{"compound": "gaseous In(CH2Ph)Cl2", "system": "name: (benzyl)dichloroindium", "method": "binary-encounter-Bethe (BEB) theory on Hartree-Fock orbitals with an ωB97M-V threshold", "remark": "not checked against measurements", "electron collisional ionisation rate coefficient in a Maxwellian plasma with kT_e = 2 eV [m³/s]": 6.6e-16, "electron collisional ionisation rate coefficient in a Maxwellian plasma with kT_e = 3 eV [m³/s]": 5.1e-15, "electron collisional ionisation rate coefficient in a Maxwellian plasma with kT_e = 5 eV [m³/s]": 3.2e-14, "electron collisional ionisation rate coefficient in a Maxwellian plasma with kT_e = 10 eV [m³/s]": 1.7e-13}
{"compound": "gaseous POBr2", "system": "name: dibromooxophosphorus", "method": "binary-encounter-Bethe (BEB) theory on Hartree-Fock orbitals with an ωB97M-V threshold", "remark": "not checked against measurements", "electron collisional ionisation rate coefficient in a Maxwellian plasma with kT_e = 2 eV [m³/s]": 2.1e-16, "electron collisional ionisation rate coefficient in a Maxwellian plasma with kT_e = 3 eV [m³/s]": 2e-15, "electron collisional ionisation rate coefficient in a Maxwellian plasma with kT_e = 5 eV [m³/s]": 1.4e-14, "electron collisional ionisation rate coefficient in a Maxwellian plasma with kT_e = 10 eV [m³/s]": 7.6e-14}
{"compound": "gaseous Ru(dmpd)", "system": "name: (2,4-dimethylpentadienyl)ruthenium", "method": "binary-encounter-Bethe (BEB) theory on Hartree-Fock orbitals with an ωB97M-V threshold", "remark": "not checked against measurements; Hartree-Fock's electronic state may differ from DFT's", "electron collisional ionisation rate coefficient in a Maxwellian plasma with kT_e = 2 eV [m³/s]": 1.8e-15, "electron collisional ionisation rate coefficient in a Maxwellian plasma with kT_e = 3 eV [m³/s]": 8.7e-15, "electron collisional ionisation rate coefficient in a Maxwellian plasma with kT_e = 5 eV [m³/s]": 4.2e-14, "electron collisional ionisation rate coefficient in a Maxwellian plasma with kT_e = 10 eV [m³/s]": 1.8e-13}
{"compound": "gaseous FeOCl", "system": "name: chlorooxoiron", "method": "binary-encounter-Bethe (BEB) theory on Hartree-Fock orbitals with an ωB97M-V threshold", "remark": "not checked against measurements; its ionization threshold is unsure; Hartree-Fock's electronic state may differ from DFT's; a ground state's spin is unsure", "electron collisional ionisation rate coefficient in a Maxwellian plasma with kT_e = 2 eV [m³/s]": 1e-16, "electron collisional ionisation rate coefficient in a Maxwellian plasma with kT_e = 3 eV [m³/s]": 1e-15, "electron collisional ionisation rate coefficient in a Maxwellian plasma with kT_e = 5 eV [m³/s]": 7.9e-15, "electron collisional ionisation rate coefficient in a Maxwellian plasma with kT_e = 10 eV [m³/s]": 4.5e-14}
{"compound": "gaseous NbOCl", "system": "name: chlorooxoniobium", "method": "binary-encounter-Bethe (BEB) theory on Hartree-Fock orbitals with an ωB97M-V threshold", "remark": "not checked against measurements; Hartree-Fock's electronic state may differ from DFT's", "electron collisional ionisation rate coefficient in a Maxwellian plasma with kT_e = 2 eV [m³/s]": 3.6e-16, "electron collisional ionisation rate coefficient in a Maxwellian plasma with kT_e = 3 eV [m³/s]": 2.5e-15, "electron collisional ionisation rate coefficient in a Maxwellian plasma with kT_e = 5 eV [m³/s]": 1.4e-14, "electron collisional ionisation rate coefficient in a Maxwellian plasma with kT_e = 10 eV [m³/s]": 6.9e-14}
{"compound": "gaseous TaFCl4", "system": "name: tetrachlorofluorotantalum", "method": "binary-encounter-Bethe (BEB) theory on Hartree-Fock orbitals with an ωB97M-V threshold", "remark": "not checked against measurements; Hartree-Fock's electronic state may differ from DFT's", "electron collisional ionisation rate coefficient in a Maxwellian plasma with kT_e = 2 eV [m³/s]": 1.7e-16, "electron collisional ionisation rate coefficient in a Maxwellian plasma with kT_e = 3 eV [m³/s]": 1.9e-15, "electron collisional ionisation rate coefficient in a Maxwellian plasma with kT_e = 5 eV [m³/s]": 1.6e-14, "electron collisional ionisation rate coefficient in a Maxwellian plasma with kT_e = 10 eV [m³/s]": 9.7e-14}
{"compound": "gaseous Si(NMe2)2(OEt)", "system": "name: bis(dimethylamido)(ethoxo)silicon", "method": "binary-encounter-Bethe (BEB) theory on Hartree-Fock orbitals with an ωB97M-V threshold", "remark": "not checked against measurements", "electron collisional ionisation rate coefficient in a Maxwellian plasma with kT_e = 2 eV [m³/s]": 9.5e-16, "electron collisional ionisation rate coefficient in a Maxwellian plasma with kT_e = 3 eV [m³/s]": 5.6e-15, "electron collisional ionisation rate coefficient in a Maxwellian plasma with kT_e = 5 eV [m³/s]": 3.2e-14, "electron collisional ionisation rate coefficient in a Maxwellian plasma with kT_e = 10 eV [m³/s]": 1.6e-13}
{"compound": "gaseous Si(CF3)Cl3", "system": "name: trichloro(trifluoromethyl)silane", "method": "binary-encounter-Bethe (BEB) theory on Hartree-Fock orbitals with an ωB97M-V threshold", "remark": "not checked against measurements", "electron collisional ionisation rate coefficient in a Maxwellian plasma with kT_e = 2 eV [m³/s]": 9.9e-17, "electron collisional ionisation rate coefficient in a Maxwellian plasma with kT_e = 3 eV [m³/s]": 1.3e-15, "electron collisional ionisation rate coefficient in a Maxwellian plasma with kT_e = 5 eV [m³/s]": 1.2e-14, "electron collisional ionisation rate coefficient in a Maxwellian plasma with kT_e = 10 eV [m³/s]": 7.7e-14}
{"compound": "gaseous NbOF", "system": "name: fluorooxoniobium", "method": "binary-encounter-Bethe (BEB) theory on Hartree-Fock orbitals with an ωB97M-V threshold", "remark": "not checked against measurements; Hartree-Fock's electronic state may differ from DFT's", "electron collisional ionisation rate coefficient in a Maxwellian plasma with kT_e = 2 eV [m³/s]": 3.1e-16, "electron collisional ionisation rate coefficient in a Maxwellian plasma with kT_e = 3 eV [m³/s]": 1.8e-15, "electron collisional ionisation rate coefficient in a Maxwellian plasma with kT_e = 5 eV [m³/s]": 9.8e-15, "electron collisional ionisation rate coefficient in a Maxwellian plasma with kT_e = 10 eV [m³/s]": 4.6e-14}
{"compound": "gaseous MgH(OiPr)", "system": "name: hydrido(isopropoxo)magnesium", "method": "binary-encounter-Bethe (BEB) theory on Hartree-Fock orbitals with an ωB97M-V threshold", "remark": "not checked against measurements", "electron collisional ionisation rate coefficient in a Maxwellian plasma with kT_e = 2 eV [m³/s]": 4.2e-16, "electron collisional ionisation rate coefficient in a Maxwellian plasma with kT_e = 3 eV [m³/s]": 3.2e-15, "electron collisional ionisation rate coefficient in a Maxwellian plasma with kT_e = 5 eV [m³/s]": 1.9e-14, "electron collisional ionisation rate coefficient in a Maxwellian plasma with kT_e = 10 eV [m³/s]": 9.6e-14}
{"compound": "gaseous WCp(NO)", "system": "name: (cyclopentadienyl)(nitrosyl)tungsten", "method": "binary-encounter-Bethe (BEB) theory on Hartree-Fock orbitals with an ωB97M-V threshold", "remark": "not checked against measurements; its ionization threshold is unsure; Hartree-Fock's electronic state may differ from DFT's; a ground state's spin is unsure; spin-contaminated", "electron collisional ionisation rate coefficient in a Maxwellian plasma with kT_e = 2 eV [m³/s]": 1e-15, "electron collisional ionisation rate coefficient in a Maxwellian plasma with kT_e = 3 eV [m³/s]": 5.7e-15, "electron collisional ionisation rate coefficient in a Maxwellian plasma with kT_e = 5 eV [m³/s]": 2.9e-14, "electron collisional ionisation rate coefficient in a Maxwellian plasma with kT_e = 10 eV [m³/s]": 1.3e-13}
{"compound": "gaseous Cu(nacnac)(NH3)", "system": "name: ammine(N,N'-dimethyl-2,4-pentanediiminato)copper", "method": "binary-encounter-Bethe (BEB) theory on Hartree-Fock orbitals with an ωB97M-V threshold", "remark": "not checked against measurements; Hartree-Fock's electronic state may differ from DFT's", "electron collisional ionisation rate coefficient in a Maxwellian plasma with kT_e = 2 eV [m³/s]": 1.9e-15, "electron collisional ionisation rate coefficient in a Maxwellian plasma with kT_e = 3 eV [m³/s]": 9e-15, "electron collisional ionisation rate coefficient in a Maxwellian plasma with kT_e = 5 eV [m³/s]": 4.2e-14, "electron collisional ionisation rate coefficient in a Maxwellian plasma with kT_e = 10 eV [m³/s]": 1.9e-13}
{"compound": "gaseous MoBr2", "system": "name: molybdenum dibromide", "method": "binary-encounter-Bethe (BEB) theory on Hartree-Fock orbitals with an ωB97M-V threshold", "remark": "not checked against measurements; Hartree-Fock's electronic state may differ from DFT's", "electron collisional ionisation rate coefficient in a Maxwellian plasma with kT_e = 2 eV [m³/s]": 4.7e-16, "electron collisional ionisation rate coefficient in a Maxwellian plasma with kT_e = 3 eV [m³/s]": 3.7e-15, "electron collisional ionisation rate coefficient in a Maxwellian plasma with kT_e = 5 eV [m³/s]": 2.2e-14, "electron collisional ionisation rate coefficient in a Maxwellian plasma with kT_e = 10 eV [m³/s]": 1e-13}
{"compound": "gaseous NbOCl3", "system": "name: trichlorooxoniobium", "method": "binary-encounter-Bethe (BEB) theory on Hartree-Fock orbitals with an ωB97M-V threshold", "remark": "not checked against measurements; Hartree-Fock's electronic state may differ from DFT's", "electron collisional ionisation rate coefficient in a Maxwellian plasma with kT_e = 2 eV [m³/s]": 1.1e-16, "electron collisional ionisation rate coefficient in a Maxwellian plasma with kT_e = 3 eV [m³/s]": 1.4e-15, "electron collisional ionisation rate coefficient in a Maxwellian plasma with kT_e = 5 eV [m³/s]": 1.3e-14, "electron collisional ionisation rate coefficient in a Maxwellian plasma with kT_e = 10 eV [m³/s]": 7.9e-14}
{"compound": "gaseous MoF2(OH)", "system": "name: difluoro(hydroxo)molybdenum", "method": "binary-encounter-Bethe (BEB) theory on Hartree-Fock orbitals with an ωB97M-V threshold", "remark": "not checked against measurements; Hartree-Fock's electronic state may differ from DFT's", "electron collisional ionisation rate coefficient in a Maxwellian plasma with kT_e = 2 eV [m³/s]": 1e-16, "electron collisional ionisation rate coefficient in a Maxwellian plasma with kT_e = 3 eV [m³/s]": 8.6e-16, "electron collisional ionisation rate coefficient in a Maxwellian plasma with kT_e = 5 eV [m³/s]": 6.4e-15, "electron collisional ionisation rate coefficient in a Maxwellian plasma with kT_e = 10 eV [m³/s]": 3.9e-14}
{"compound": "gaseous SiCl2(PMe3)", "system": "name: dichloro(trimethylphosphine)silicon", "method": "binary-encounter-Bethe (BEB) theory on Hartree-Fock orbitals with an ωB97M-V threshold", "remark": "not checked against measurements", "electron collisional ionisation rate coefficient in a Maxwellian plasma with kT_e = 2 eV [m³/s]": 9.7e-16, "electron collisional ionisation rate coefficient in a Maxwellian plasma with kT_e = 3 eV [m³/s]": 6.1e-15, "electron collisional ionisation rate coefficient in a Maxwellian plasma with kT_e = 5 eV [m³/s]": 3.4e-14, "electron collisional ionisation rate coefficient in a Maxwellian plasma with kT_e = 10 eV [m³/s]": 1.6e-13}
{"compound": "gaseous SnMe3(NMe2)", "system": "name: (dimethylamido)trimethyltin", "method": "binary-encounter-Bethe (BEB) theory on Hartree-Fock orbitals with an ωB97M-V threshold", "remark": "not checked against measurements", "electron collisional ionisation rate coefficient in a Maxwellian plasma with kT_e = 2 eV [m³/s]": 7.5e-16, "electron collisional ionisation rate coefficient in a Maxwellian plasma with kT_e = 3 eV [m³/s]": 4.9e-15, "electron collisional ionisation rate coefficient in a Maxwellian plasma with kT_e = 5 eV [m³/s]": 2.9e-14, "electron collisional ionisation rate coefficient in a Maxwellian plasma with kT_e = 10 eV [m³/s]": 1.5e-13}
{"compound": "gaseous SiEtF2", "system": "name: ethyldifluorosilicon", "method": "binary-encounter-Bethe (BEB) theory on Hartree-Fock orbitals with an ωB97M-V threshold", "remark": "not checked against measurements", "electron collisional ionisation rate coefficient in a Maxwellian plasma with kT_e = 2 eV [m³/s]": 2e-16, "electron collisional ionisation rate coefficient in a Maxwellian plasma with kT_e = 3 eV [m³/s]": 1.5e-15, "electron collisional ionisation rate coefficient in a Maxwellian plasma with kT_e = 5 eV [m³/s]": 9.6e-15, "electron collisional ionisation rate coefficient in a Maxwellian plasma with kT_e = 10 eV [m³/s]": 5.5e-14}
{"compound": "gaseous W(PF3)", "system": "name: (trifluorophosphine)tungsten", "method": "binary-encounter-Bethe (BEB) theory on Hartree-Fock orbitals with an ωB97M-V threshold", "remark": "not checked against measurements; its ionization threshold is unsure; Hartree-Fock's electronic state may differ from DFT's; a ground state's spin is unsure", "electron collisional ionisation rate coefficient in a Maxwellian plasma with kT_e = 2 eV [m³/s]": 8.4e-16, "electron collisional ionisation rate coefficient in a Maxwellian plasma with kT_e = 3 eV [m³/s]": 4.5e-15, "electron collisional ionisation rate coefficient in a Maxwellian plasma with kT_e = 5 eV [m³/s]": 2.1e-14, "electron collisional ionisation rate coefficient in a Maxwellian plasma with kT_e = 10 eV [m³/s]": 8.7e-14}
{"compound": "gaseous SnMe2(SiH3)", "system": "name: dimethyl(silyl)tin", "method": "binary-encounter-Bethe (BEB) theory on Hartree-Fock orbitals with an ωB97M-V threshold", "remark": "not checked against measurements", "electron collisional ionisation rate coefficient in a Maxwellian plasma with kT_e = 2 eV [m³/s]": 9.3e-16, "electron collisional ionisation rate coefficient in a Maxwellian plasma with kT_e = 3 eV [m³/s]": 5.4e-15, "electron collisional ionisation rate coefficient in a Maxwellian plasma with kT_e = 5 eV [m³/s]": 2.8e-14, "electron collisional ionisation rate coefficient in a Maxwellian plasma with kT_e = 10 eV [m³/s]": 1.2e-13}
{"compound": "gaseous SO", "system": "name: sulfur monoxide", "method": "binary-encounter-Bethe (BEB) theory on Hartree-Fock orbitals with an ωB97M-V threshold", "remark": "not checked against measurements", "electron collisional ionisation rate coefficient in a Maxwellian plasma with kT_e = 2 eV [m³/s]": 9.4e-17, "electron collisional ionisation rate coefficient in a Maxwellian plasma with kT_e = 3 eV [m³/s]": 7.9e-16, "electron collisional ionisation rate coefficient in a Maxwellian plasma with kT_e = 5 eV [m³/s]": 5.3e-15, "electron collisional ionisation rate coefficient in a Maxwellian plasma with kT_e = 10 eV [m³/s]": 2.8e-14}
{"compound": "gaseous Al(O)H", "system": "name: hydridooxoaluminium", "method": "binary-encounter-Bethe (BEB) theory on Hartree-Fock orbitals with an ωB97M-V threshold", "remark": "not checked against measurements", "electron collisional ionisation rate coefficient in a Maxwellian plasma with kT_e = 2 eV [m³/s]": 2.1e-16, "electron collisional ionisation rate coefficient in a Maxwellian plasma with kT_e = 3 eV [m³/s]": 1.6e-15, "electron collisional ionisation rate coefficient in a Maxwellian plasma with kT_e = 5 eV [m³/s]": 9.3e-15, "electron collisional ionisation rate coefficient in a Maxwellian plasma with kT_e = 10 eV [m³/s]": 4.3e-14}
{"compound": "gaseous TaClBr4", "system": "name: tetrabromochlorotantalum", "method": "binary-encounter-Bethe (BEB) theory on Hartree-Fock orbitals with an ωB97M-V threshold", "remark": "not checked against measurements; Hartree-Fock's electronic state may differ from DFT's", "electron collisional ionisation rate coefficient in a Maxwellian plasma with kT_e = 2 eV [m³/s]": 5.1e-16, "electron collisional ionisation rate coefficient in a Maxwellian plasma with kT_e = 3 eV [m³/s]": 4.6e-15, "electron collisional ionisation rate coefficient in a Maxwellian plasma with kT_e = 5 eV [m³/s]": 3.2e-14, "electron collisional ionisation rate coefficient in a Maxwellian plasma with kT_e = 10 eV [m³/s]": 1.6e-13}
{"compound": "gaseous YS", "system": "name: yttrium monosulfide", "method": "binary-encounter-Bethe (BEB) theory on Hartree-Fock orbitals with an ωB97M-V threshold", "remark": "not checked against measurements; Hartree-Fock's electronic state may differ from DFT's", "electron collisional ionisation rate coefficient in a Maxwellian plasma with kT_e = 2 eV [m³/s]": 2.5e-15, "electron collisional ionisation rate coefficient in a Maxwellian plasma with kT_e = 3 eV [m³/s]": 1.1e-14, "electron collisional ionisation rate coefficient in a Maxwellian plasma with kT_e = 5 eV [m³/s]": 4.2e-14, "electron collisional ionisation rate coefficient in a Maxwellian plasma with kT_e = 10 eV [m³/s]": 1.3e-13}